compound	space group	system	theory	remark	result
amorphous 3:1:2 indium-gallium-zinc oxide	-	random atom, in the absence of defects	HSE06 ΔSCF on r2SCAN geometries	not checked against measurements; a learned potential made the glass	chemical shift of the O 1s binding energy with respect to its average in the defect-free film, averaged over the 5 O atoms bound to 2 In and 1 Zn -0.37 eV; chemical shift of the O 1s binding energy with respect to its average in the defect-free film, averaged over the 4 O atoms bound to 2 In and 2 Zn -0.11 eV; mean shift in O 1s core-electron binding energy (ΔCEBE) across the 5 sites whose first coordination shell is 3 In, measured from the O average in the defect-free film -0.40 eV; chemical shift of the O 1s binding energy with respect to its average in the defect-free film, averaged over the 3 O atoms bound to 3 In and 1 Ga -0.37 eV; chemical shift of the O 1s binding energy with respect to its average in the defect-free film, averaged over the 11 O atoms bound to 3 In and 1 Zn -0.02 eV; average O 1s binding energy shift of the 7 O atoms coordinated by 1 In, 1 Ga and 1 Zn, with respect to the O average in the defect-free film 0.07 eV
amorphous In-Ga-Zn oxide (In:Ga:Zn = 1:2:1)	-	O atom (neighbours Ga at 1.83 Å (which has 5 O), Ga at 1.88 Å (4 O), In at 2.14 Å (6 O); 2.69 Å from the defect) at interstitial H (charge -1; as H on metal; nearest metals Zn at 1.7 Å, Ga at 1.9 Å, Zn at 2.6 Å, Ga at 2.9 Å and In at 3.0 Å)	HSE06 ΔSCF on r2SCAN geometries	not checked against measurements; a learned potential made the glass; usually not the lowest form at this charge; includes a lasting rearrangement of the glass; without the cell's charged background, about 0.2 eV higher per unit of positive charge	ΔBE(O 1s) relative to the O mean in the defect-free film -0.84 eV
SiO₂/Si₀.₅Ge₀.₅(001) strained to Si	-	O atom (bonded to 2 Si at 1.57 to 1.75 Å with an angle of 136°; 2.3 Å from the defect's centre; 3.1 Å into the amorphous SiO2 from the interface) at interstitial H (charge -1; 4.5 Å into the amorphous SiO2 from the interface) in a stack	HSE06 ΔSCF	atoms' shifts narrowly missed their lab check; one small model of the interface; the alloy is an ordered stand-in	XPS binding-energy shift of O 1s from the same atom's defect-free value -2.70 eV
non-crystalline In-Ga oxide of metal composition In:Ga = 2:1	-	O atom (of those within 4 Å) whose 1s level changes most at an O vacancy (charge +2)	LAK ΔSCF on r2SCAN geometries	not checked against measurements; a learned potential made the glass; without the cell's charged background, about 0.2 eV higher per unit of positive charge; some sites aren't minima in HSE06; some sites include a lasting rearrangement of the glass	average O 1s chemical shift from the mean oxygen binding energy in the defect-free film (7 sites) 0.61 eV; O 1s chemical shift with respect to the average O 1s binding energy in the defect-free film, lowest of 7 sites 0.14 eV; highest O 1s core-level shift among 7 sites, relative to the mean O 1s binding energy of the defect-free film 1.30 eV
InGaZnO₄ (amorphous)	-	O atom (of a hydroxyl; neighbours Ga at 1.89 Å (which has 4 O), Zn at 2.14 Å (4 O), Zn at 2.43 Å (4 O); H at 0.980 Å; 0.98 Å from the defect) at interstitial H (charge -1; as a hydroxyl; nearest metals Ga at 2.3 Å, Ga at 2.4 Å, Ga at 2.7 Å, Zn at 2.7 Å and Zn at 2.7 Å)	HSE06 ΔSCF on r2SCAN geometries	a learned potential made the glass; the structure isn't a minimum in HSE06; it may ionize in a larger cell; metals trap two of the electrons, and in HSE06 such forms are almost never as stable as charge +1; includes a lasting rearrangement of the glass; without the cell's charged background, about 0.2 eV higher per unit of positive charge	ΔBE(O 1s) relative to the O mean in the defect-free film 1.49 eV
amorphous Al₂O₃ with an amorphous ZrO₂ overlayer	-	O atom (bonded to 3 Al at 1.77 to 1.80 Å; 4.7 Å from the defect's centre; 3.4 Å into the amorphous Al2O3 from the interface) at an O vacancy (charge 0; 5.2 Å into the amorphous Al2O3 from the interface) in a stack	PBEsol ΔSCF on HSE06 geometries	atoms' shifts narrowly missed their lab check; one small model of the interface; includes this model's interface dipole	O 1s core-level shift with respect to the mean binding energy in the interior of a-ZrO₂ without the defect 0.74 eV; oxygen 1s chemical shift excluding final-state screening, referred to the average photoemission line inside the amorphous ZrO₂ film without the defect -0.61 eV; screening contribution to the O 1s binding-energy shift with respect to the average inside the a-ZrO₂ without the defect 1.35 eV
rutile SnO2	P42/mnm	Ni on Sn's site, charge 0, atom: O with 1 Ni at 1.93 Å and 2 Sn at 2.08 to 2.09 Å, 1.9 Å from the defect	PBEsol ΔSCF on r2SCAN geometries	such values missed their lab check; less sure, as charge may have moved towards the hole	change in oxygen 1s binding energy from its perfect-crystal value -0.31 eV
amorphous InGaZnO₄ with an amorphous SiO₂ overlayer	-	O atom (bonded to 2 Si at 1.59 to 1.61 Å with an angle of 134°; 5.6 Å into the amorphous SiO2 from the interface) in a stack	HSE06 ΔSCF	atoms' shifts narrowly missed their lab check; one small model of the interface; includes this model's interface dipole	O 1s chemical shift from the average binding energy in the bulk-like region of the amorphous InGaZnO₄ 1.47 eV
clean NiSi(010) surface (indexed in Pnma with b as the shortest axis)	-	O atom (bonded to C; O-C 1.14 Å; one of 2 alike) of intact adsorbed Co(CO)3(NO), 0.89 nm⁻² coverage	r2SCAN ΔSCF on r2SCAN+rVV10 geometries	not checked against measurements; the thin slab distorts; the surface is metastable, as it has a lower form; partly dissociated, with a bond stretched by over 18%; a bond of the surface opens	O 1s XPS chemical shift referenced to O bonded to C in the free Co(CO)₃(NO) molecule after addition of the adsorbate-free surface's work function -2.64 eV; O 1s binding-energy shift excluding final-state relaxation, relative to O bound to C in gaseous Co(CO)₃(NO) and aligned to the vacuum level by adding the adsorbate-free work function -0.25 eV; final-state contribution to the O 1s core-level shift relative to O bonded to C in gas-phase Co(CO)₃(NO), with the work function of the adsorbate-free surface added -2.39 eV
amorphous In-Ga-Zn oxide (In:Ga:Zn = 5:1:6)	-	O atom (neighbours Zn at 1.99 Å (which has 4 O), Zn at 2.05 Å (4 O), In at 2.12 Å (5 O), In at 2.20 Å (6 O)), defect-free, quenched sample 1	HSE06 ΔSCF on r2SCAN geometries	not checked against measurements; a learned potential made the glass	ΔBE(O 1s) relative to the O mean in the defect-free film 0.16 eV
wurtzite ZnO	P63mc	In on Zn's site, charge +1, atom: O with 3 Zn at 2.00 to 2.02 Å and 1 In at 2.06 Å, 2.1 Å from the defect	r2SCAN ΔSCF	such values missed their lab check	change in oxygen 1s binding energy from its perfect-crystal value 0.79 eV; initial-state O 1s binding-energy shift with respect to the pristine crystal 0.87 eV; final-state term of the O 1s CLS (referenced to the defect-free bulk) -0.08 eV
monoclinic HfO₂	P2₁/c, monoclinic	F-vacancy pair (F_O–V_O), charge +1, on the O site with 4 Hf at 2.14 to 2.25 Å and the O site with 3 Hf at 2.04 to 2.14 Å, atom: O with 4 Hf at 2.12 to 2.29 Å, 2.5 Å from the defect	HSE06 ΔSCF on r2SCAN geometries	such values missed their lab check	ΔEB(O 1s) relative to the same site in the perfect lattice 0.39 eV; O 1s BE shift referenced to the mean over O sites in the pristine host 0.65 eV
non-crystalline Ga-Zn oxide of metal composition Ga:Zn = 1:5	-	O atom (of a hydroxyl; neighbours Ga at 1.92 Å (which has 4 O), Zn at 2.01 Å (4 O); H at 0.985 Å; 0.99 Å from the defect) at interstitial H (charge -1; as a hydroxyl; nearest metals Ga at 2.4 Å, Zn at 2.5 Å, Zn at 2.5 Å, Zn at 2.6 Å and Zn at 3.0 Å)	HSE06 ΔSCF on r2SCAN geometries	a learned potential made the glass; it may ionize in a larger cell; metals trap two of the electrons, and in HSE06 such forms are almost never as stable as charge +1; includes a lasting rearrangement of the glass; without the cell's charged background, about 0.2 eV higher per unit of positive charge	ΔBE(O 1s) relative to the O mean in the defect-free film 0.78 eV
amorphous SiO₂ bearing 4.1 OH groups per square nanometer	-	O atom (in a molecule with no bond to the surface; bonded to C and Si; accepting an H bond from O; one of 2 alike) of intact adsorbed SiPh(OMe)3, 0.69 nm⁻² coverage	PBEsol ΔSCF on r2SCAN+rVV10 geometries	not checked against measurements; one small patch, and a learned potential made the glass; the surface is metastable, as it has a lower form	core-level O 1s binding-energy shift (relative to O bonded to C and Si in gaseous SiPh(OMe)3) 0.43 eV
Mo(110), with half a layer of O in threefold hollows (2×1)	-	O atom (bonded to H and O, and to Mo of the surface; donating an H bond to O) of intact adsorbed H2O2, coverage 0.89 per nm²	RPBE ΔSCF on r2SCAN+rVV10 geometries	not checked against measurements; at best metastable, as a reacted form is lower	O 1s core-level shift relative to O bonded to H and O in gas-phase H₂O₂ (adsorbate-free surface's work function added) -2.94 eV
non-crystalline In-Zn oxide of metal composition In:Zn = 1:1	-	O atom (of a hydroxyl; neighbours Zn at 2.05 Å (which has 4 O), In at 2.11 Å (4 O); H at 0.977 Å; 0.98 Å from the defect) at an O vacancy holding two H (charge +2; as one H on metal and a hydroxyl; the missing O was bonded to 4 In; nearest metals In at 1.9 Å, In at 2.2 Å, In at 2.3 Å, In at 2.3 Å and Zn at 3.5 Å)	LAK ΔSCF on r2SCAN geometries	a learned potential made the glass; without the cell's charged background, about 0.2 eV higher per unit of positive charge	ΔBE(O 1s) relative to the O mean in the defect-free film 2.03 eV
(2×1)-reconstructed Si(100) surface with each dimer atom capped by one H	-	O atom (in C5H3F6O2; bonded to H and C; donating an H bond to O) of reacted hexafluoroacetylacetone (enol) (turned into C5H3F6O2 (with H from the slab, on Si)), 0.85 nm⁻² coverage	PBEsol ΔSCF on r2SCAN+rVV10 geometries	not checked against measurements; other products may be lower	core-level O 1s binding-energy shift (relative to O bonded to H and C in gaseous Hhfac) -2.34 eV
non-crystalline In-Zn oxide of metal composition In:Zn = 1:2	-	O atom (neighbours Zn at 1.91 Å (which has 4 O), Zn at 1.98 Å (5 O), In at 2.07 Å (6 O), Zn at 2.12 Å (5 O)), quenched sample no. 2, free of defects	r2SCAN ΔSCF	not checked against measurements; a learned potential made the glass	ΔBE(O 1s) relative to the O mean in the defect-free film -0.20 eV
amorphous 4:2:3 indium-gallium-zinc oxide	-	O atom (neighbours Ga at 1.93 Å (which has 3 O), In at 2.07 Å (4 O), In at 2.09 Å (5 O), Zn at 2.21 Å (5 O); 2.95 Å from the defect) at an O vacancy holding one H (charge +1; as H on metal; the missing O was bonded to 1 In, 1 Ga and 1 Zn; nearest metals Ga at 1.9 Å, Zn at 2.3 Å, In at 2.6 Å, Zn at 3.0 Å and In at 3.5 Å)	LAK ΔSCF on r2SCAN geometries	not checked against measurements; a learned potential made the glass; without the cell's charged background, about 0.2 eV higher per unit of positive charge	ΔBE(O 1s) relative to the O mean in the defect-free film 0.48 eV
non-crystalline In-Ga oxide of metal composition In:Ga = 3:1	-	O atom (neighbours Ga at 1.83 Å (which has 4 O), In at 2.09 Å (5 O), In at 2.15 Å (5 O); 3.02 Å from the defect) at an O vacancy (charge 0; the missing O was bonded to 3 In and 1 Ga; nearest metals Ga at 1.5 Å, In at 1.8 Å, In at 2.4 Å, In at 3.3 Å and Ga at 3.3 Å)	LAK ΔSCF on r2SCAN geometries	not checked against measurements; a learned potential made the glass	ΔBE(O 1s) relative to the O mean in the defect-free film -0.26 eV
bare Ir(111) surface	-	O atom (in MoO2; bonded to Mo, and to Ir of the surface) of the adsorbed product of the step MoO2Cl* → MoO2* + Cl* (earlier: MoO2Cl2 dissociates at its bond to Cl), 0.98 nm⁻² coverage	RPBE ΔSCF on r2SCAN+rVV10 geometries	not checked against measurements; the product may have lower forms	O 1s XPS chemical shift referenced to O bonded to Mo in the free MoO₂Cl₂ molecule after addition of the adsorbate-free surface's work function -3.32 eV
Hf0.5Zr0.5O2/SiO2 on Si(001)	-	mean line of the regular O atoms inside the amorphous SiO2 on the channel's lower face in a stack	HSE06 ΔSCF	one small model of the interface; includes this model's interface dipole	O 1s XPS chemical shift referenced to the mean line in the interior of the amorphous SiO₂ above the channel 0.00 eV
amorphous HfO2 on amorphous SiO2	-	O atom (bonded to 3 Hf at 2.00 to 2.20 Å; 3.5 Å from the defect's centre; 4.3 Å into the amorphous HfO2 from the interface) at interstitial H (charge -1; 3.0 Å into the amorphous HfO2 from the interface) in a stack	PBEsol ΔSCF on HSE06 geometries	atoms' shifts narrowly missed their lab check; one small model of the interface	XPS binding-energy shift of O 1s from the same atom's defect-free value -0.13 eV; O 1s core-level shift in the initial-state approximation, with respect to the same atom in the absence of the defect -0.13 eV; contribution of final-state screening to the oxygen 1s XPS shift compared with the same atom without the defect 0.00 eV
amorphous Ga2O3	-	O atom (neighbours Ga at 1.87 Å (which has 4 O), Ga at 1.89 Å (4 O), Ga at 1.90 Å (5 O); 2.65 Å from the defect) at an O vacancy (charge 0; the missing O was bonded to 3 Ga; nearest metals Ga at 1.5 Å, Ga at 1.6 Å, Ga at 2.5 Å, Ga at 3.3 Å and Ga at 3.3 Å)	HSE06 ΔSCF on r2SCAN geometries	not checked against measurements; a learned potential made the glass	ΔBE(O 1s) relative to the O mean in the defect-free film 0.55 eV
La-incorporated HfO₂/SiO₂ on Si(001)	-	O atom (bonded to 2 Si at 1.64 to 1.71 Å and 1 La at 2.67 Å; at the SiO2/HfO2 interface nearest the channel's upper face) in a stack	HSE06 ΔSCF	atoms' shifts narrowly missed their lab check; one small model of the interface	O 1s XPS chemical shift referenced to the mean line in the interior of the amorphous SiO₂ above the channel 0.07 eV
amorphous In-Ga-Zn oxide (In:Ga:Zn = 1:3:6)	-	O atom (of a hydroxyl; neighbours Zn at 2.02 Å (which has 5 O), Zn at 2.08 Å (4 O), In at 2.41 Å (3 O); H at 0.976 Å; 0.98 Å from the defect) at interstitial H (charge -1; as a hydroxyl; nearest metals Zn at 2.4 Å, Zn at 2.4 Å, In at 2.6 Å, Zn at 2.7 Å and Zn at 2.7 Å)	HSE06 ΔSCF on r2SCAN geometries	a learned potential made the glass; metals trap two of the electrons, and in HSE06 such forms are almost never as stable as charge +1; without the cell's charged background, about 0.2 eV higher per unit of positive charge	ΔBE(O 1s) relative to the O mean in the defect-free film 1.21 eV
amorphous Ga-Zn oxide (Ga:Zn = 1:1)	-	O atom (neighbours Ga at 1.91 Å (which has 4 O), Zn at 1.96 Å (3 O), Zn at 2.07 Å (4 O), Zn at 2.14 Å (4 O); 3.06 Å from the defect) at an O vacancy holding one H (charge -1; as H on metal; the missing O was bonded to 1 Ga and 3 Zn; nearest metals Ga at 1.5 Å, Zn at 1.7 Å, Zn at 1.8 Å, Zn at 2.0 Å and Ga at 3.3 Å)	HSE06 ΔSCF on r2SCAN geometries	not checked against measurements; a learned potential made the glass; metals trap two of the electrons, and in HSE06 such forms are almost never as stable as charge +1; without the cell's charged background, about 0.2 eV higher per unit of positive charge	ΔBE(O 1s) relative to the O mean in the defect-free film 0.34 eV
hydroxylated α-Al2O3(0001), with 15.3 bridging OH per nm²	-	O atom (in C2H6AlO3; bonded to 2 O) of the adsorbed product of the step O-AlMe2* + O3 → O-AlMe(CH2-OOOH)* (earlier: AlMe3 monomer binds at O-H and loses Me as CH4), coverage 0.73 per nm²	PBEsol ΔSCF on r2SCAN+rVV10 geometries	not checked against measurements; the product may have lower forms; less sure, as electrons probably drifted into a level that the hole pulls down	core-level O 1s binding-energy shift (relative to O bonded to 2 O in gaseous O3) -8.94 eV
(100)-oriented orthorhombic Hf₀.₅Zr₀.₅O₂ on amorphous SiO₂	-	O atom (bonded to 2 Si at 1.61 to 1.62 Å with an angle of 144°; 5.9 Å into the amorphous SiO2 from the interface) in a stack	PBEsol ΔSCF on HSE06 geometries	atoms' shifts narrowly missed their lab check; one small model of the interface; the alloy is an ordered stand-in; includes this model's interface dipole	O 1s core-electron binding-energy shift ΔEb against the site-averaged value inside orthorhombic Hf₀.₅Zr₀.₅O₂ 2.02 eV; initial-state part of the O 1s shift (relative to the mean line inside the orthorhombic Hf0.5Zr0.5O2) 0.18 eV; final-state (screening) part of the O 1s shift (relative to the mean line inside the orthorhombic Hf0.5Zr0.5O2) 1.84 eV
amorphous 1:3:2 indium-gallium-zinc oxide	-	O atom (neighbours Zn at 1.97 Å (which has 4 O), In at 2.06 Å (4 O), In at 2.08 Å (5 O); 2.55 Å from the defect) at interstitial H (charge -1; as H on metal; nearest metals Ga at 1.5 Å, Zn at 2.5 Å, In at 2.5 Å, Ga at 3.0 Å and Zn at 3.4 Å)	r2SCAN ΔSCF	not checked against measurements; a learned potential made the glass; usually not the lowest form at this charge; without the cell's charged background, about 0.2 eV higher per unit of positive charge	ΔBE(O 1s) relative to the O mean in the defect-free film -0.95 eV
amorphous HfO₂ film with TiN(001) top and bottom electrodes and 5.2 × 10¹⁴ cm⁻² of extra oxygen	-	O atom (bonded to 1 H at 0.97 Å, 1 Ti at 2.00 Å and 1 Hf at 2.39 Å; bonded to the added H; 2.1 Å into the amorphous HfO2 from the electrode's outer plane) at interstitial H (2.4 Å into the amorphous HfO2 from the electrode's outer plane) in a stack	r2SCAN ΔSCF	atoms' shifts narrowly missed their lab check; one small model of the interface; the stack has a lower, rebuilt form; the shift's zero is unsure by a few tenths of an eV	O 1s core-level shift relative to the mean binding energy 3 to 5.5 Å from the metal in defect-free amorphous HfO₂ 1.13 eV
Al₂O₃-covered Ge(001)	-	O atom (bonded to 2 Al at 1.69 to 1.72 Å with an angle of 130°; 0.9 Å into the amorphous Al2O3 from the interface) in a stack	PBEsol ΔSCF on HSE06 geometries	atoms' shifts narrowly missed their lab check; one small model of the interface	O 1s chemical shift from the average binding energy in the bulk-like region of the amorphous Al₂O₃ -1.74 eV; initial-state component of the oxygen 1s chemical shift from the mean peak position inside the amorphous Al₂O₃ -1.24 eV; screening contribution to the O 1s binding energy shift relative to the average in the amorphous Al₂O₃ interior -0.50 eV